Computed values

Fe6O7F5 (P1)
functional: r²SCAN+U
mean electron effective mass: 1.80 electron masses

Mg₅ZrIr₆ (Cmmm)
functional: DFT (r2SCAN)
states at Fermi level with spin-orbit coupling: 0.41 per eV per atom
cohesive energy with spin-orbit coupling: 4.86 eV/atom

CaMgAu (P-62m)
functional: DFT (r2SCAN)
unscreened plasma energy of free electrons: 4.41 eV
least unscreened plasma energy over polarisations: 4.19 eV
lowest plasmon: 9.24 eV
plasmonic quality −ε1/ε2 at 633 nm: 1.0
sunlight absorbed by an opaque piece: 26 %
daylight through a 10 nm film: 37 %

Y₃Au₂Si₄ (C2/m)
functional: DFT (r2SCAN)
colour CIELAB (L*): 75
colour CIELAB (a*): 0.00
colour CIELAB (b*): 4
colour CIELAB (C*): 4

Li₆CuB₄O₁₀ (P1)
functional: r²SCAN+U
field gradient Vzz (Cu): -11.5 ×10²¹ V/m²
field gradient's asymmetry (Cu): 0.21
quadrupole coupling size (Cu): 61.0 MHz
highest NQR line (Cu): 30.7 MHz

sodalite-type Li₄Be₃(AsO₄)₃Cl
functional: DFT (r2SCAN)
bulk modulus: 66 GPa

Sc₃Ag₉Zn₂ (Immm)
functional: DFT (r2SCAN)
states at the Fermi level: 0.60 per eV per atom

Ca₂Hg (Pnma)
functional: DFT (r2SCAN)
formation energy: -0.4 eV per atom
experiment: formation enthalpy = -120 kJ/mol, or -0.415 eV/atom (298 K, Knudsen effusion mass spectrometry)